Computed values

Formula, Space group, Case, Theory, Remark, Result, measured
monoclinic Ge₂HfO₈Zr, "Pm, #6", -, MACE-MPA-0 (machine-learned potential), -, min. optical phonon freq. at Γ (imag. as negative) 92.99 cm⁻¹, -
wurtzite InSb, P63mc, -, WC, -, min. optical phonon freq. at Γ (imag. as negative) 28.31 cm⁻¹, -
trigonal F₃LiNa₂, "P3̄m1, #164", "(0001)-plane biaxial strain: +2%, cell clamped out of plane", PET-OMAD-S (machine-learned potential), -, min. optical phonon freq. at Γ (imag. as negative) 84.00 cm⁻¹, -
monoclinic S₄SnZr, "P2/m, #10", at p = 2 GPa, PBE+D3(BJ), -, min. optical phonon freq. at Γ (imag. as negative) 46.52 cm⁻¹, -
tausonite (STO), -, -, DFT (PBE), -, min. optical phonon freq. at Γ (imag. as negative) -131.0 cm⁻¹; average electronic part of the relative permittivity 6.336; orientationally averaged refractive index in the long-wavelength limit 2.517; birefringence n∥ − n⊥ relative to the optic axis 0.000, "electronic permittivity 5.2 (perovskite), refractive index 2.49 (average index, visible); SrTiO3 (phase not stated): size of the birefringence 0.001 (single crystal, 99% 18O-substituted, ferroelectric, approximate low-temperature maximum, zero field, rotating analyzer)"
cubic As₃In₄Sb, "P4̄3m, #215", ε_biax = +3% in the (001) plane, DFT (PBE), -, min. optical phonon freq. at Γ (imag. as negative) 46.82 cm⁻¹, -
rutile titanium dioxide, -, ε_biax = -3% in the (100) plane, rigid-ion Morse (force field), -, min. optical phonon freq. at Γ (imag. as negative) 222.4 cm⁻¹, -
trigonal Se (selenium), "P3₁21, #152", +2.4% [0001]/[112̄0] shear strain, PBE+D3(BJ), -, min. optical phonon freq. at Γ (imag. as negative) 125.8 cm⁻¹, -
trigonal GeSi, "P3m1, #156", at p = 3 GPa, AM05, -, min. optical phonon freq. at Γ (imag. as negative) 60.75 cm⁻¹, -
trigonal tellurium, -, ε_biax = +2% in the (0001) plane, PBE+D3(BJ), -, min. optical phonon freq. at Γ (imag. as negative) 81.69 cm⁻¹, -
tetragonal AgTi₂, "I4/mmm, #139", "under uniaxial strain of +3% in the [110] direction, other dimensions fixed", EAM (force field), -, min. optical phonon freq. at Γ (imag. as negative) 100.2 cm⁻¹, -
orthorhombic HfZrO₄ (HZO), "Cmmm, #65", -, DFT-LDA, -, min. optical phonon freq. at Γ (imag. as negative) 110.6 cm⁻¹; average electronic part of the relative permittivity 4.951; orientationally averaged refractive index in the long-wavelength limit 2.225, -
cubic ZrSiO₄ (zirconium silicate), "F4̄3m, #216", ε_biax = -1% in the (110) plane, rigid-ion Morse (force field), -, min. optical phonon freq. at Γ (imag. as negative) 34.33 cm⁻¹, -
tetragonal HfN₂Ti, "P4/mmm, #123", uniaxially strained by -0.8% along [110], r2SCAN meta-GGA, -, min. optical phonon freq. at Γ (imag. as negative) 204.3 cm⁻¹, -
cubic MgMn₃O₁₂V₄, "Im3̄, #204", -, MACE-MPA-0 (machine-learned potential), -, min. optical phonon freq. at Γ (imag. as negative) -242.9 cm⁻¹, -
tetragonal Ag₂KS₄Sb, "I4̄2m, #121", -, DFT (PBE), -, min. optical phonon freq. at Γ (imag. as negative) 14.55 cm⁻¹, -
GaInSe₂, -, "two-dimensional crystal, biaxial in-plane strain ε = +4.8%", WC, -, min. optical phonon freq. at Γ (imag. as negative) 42.79 cm⁻¹, -
monoclinic Ge₃Si₅, "Cm, #8", uniaxially strained by -1.5% along [100], Tersoff (force field), -, min. optical phonon freq. at Γ (imag. as negative) 135.4 cm⁻¹, -
monoclinic HfPtSe₄, "P2/m, #10", -, PBE+D3(BJ), -, min. optical phonon freq. at Γ (imag. as negative) -83.39 cm⁻¹, -
MoS₂ (molybdenum disulphide), -, "two-dimensional crystal, uniaxially strained in-plane by +1.6%, normal to a shortest lattice vector", non-SCC DFTB+LJ (tight binding), -, min. optical phonon freq. at Γ (imag. as negative) 478.6 cm⁻¹, -
tetragonal Co₉Ni₂Pt, "P4/mmm, #123", -, EAM (force field), -, min. optical phonon freq. at Γ (imag. as negative) 84.70 cm⁻¹, -
rhombohedral GeSi₂Sn, "R3m, #160", uniaxially strained by +2.4% along [11̄00], r2SCAN meta-GGA, "doubtful: differences from other cells or methods may come from unequal k-meshes, smearings or other settings", min. optical phonon freq. at Γ (imag. as negative) 65.17 cm⁻¹, -
hexagonal C₂NbTa, "P6̄m2, #187", ε_biax = -1.6% in the (0001) plane, DFT-LDA, -, min. optical phonon freq. at Γ (imag. as negative) 135.7 cm⁻¹, -
trigonal BaO₃Sr₂, "P3̄m1, #164", -, r2SCAN meta-GGA, -, min. optical phonon freq. at Γ (imag. as negative) 67.62 cm⁻¹, -